Calculated properties

We ran SevenNet-0 (machine-learned potential) on Sc₂AsTe (No. 160) and found that its energy of formation is -1.30 eV/atom.